According to PET-MAD-S 1.6 (machine-learned potential), Al₃C₃La (P6₃/mmc, No. 194) has a bulk modulus B0 of 139 GPa.
According to MACE-MPA-0 (machine-learned potential), CuY₂Zn (P4/mmm, No. 123) has a bulk modulus B0 of 64 GPa.
At the PET-OMat-S (machine-learned potential) level, Pb₃S₃SeSn (Pmmm, No. 47) shows a bulk modulus B0 of 49 GPa.
According to DFT (PBEsol), GePtS (P2₁3, No. 198) has a bulk modulus B0 of 154 GPa.
At the DFT (PBEsol) level, AsAuSr₂ (R3̄m, No. 166) shows a bulk modulus B0 of 30 GPa.
At the DFT (PBEsol) level, Al₃As₇GaIn₃ (R3m, No. 160) shows a bulk modulus B0 of 64 GPa.
According to PET-OMAD-S (machine-learned potential), Ge₉Sn (Imm2, No. 44) has a bulk modulus B0 of 59 GPa.
According to DFT-LDA, AlAs₂Ga₃Sb₂ (P3m1, No. 156) has a bulk modulus B0 of 63 GPa.
According to HSE06 hybrid DFT, BaGa₂MgZn (I4̄m2, No. 119) has a bulk modulus B0 of 43 GPa.
At the GFN1-xTB (tight binding) level, CaPb₃Te₄ (Cmmm, No. 65) shows a bulk modulus B0 of 86 GPa.
According to SevenNet-0 (machine-learned potential), Al₂CO (aluminium monoxycarbide) (I4̄2d, No. 122) has a bulk modulus B0 of 136 GPa.
According to PET-OMat-S (machine-learned potential), B₈HfV₃ (P6/mmm, No. 191) has a bulk modulus B0 of 260 GPa.
At the GFN1-xTB (tight binding) level, B₇N₄P₃ (I4̄m2, No. 119) shows a bulk modulus B0 of 260 GPa.
At the PET-OMAD-S (machine-learned potential) level, Mg2Ge2P3N (C2) shows a bulk modulus B0 of 79 GPa.
At the MACE-MPA-0 (machine-learned potential) level, As₂Sr (P2₁/m, No. 11) shows a bulk modulus B0 of 41 GPa.
At the DFT (PBEsol) level, In₂O₈PW (Cmmm, No. 65) shows a bulk modulus B0 of 200 GPa.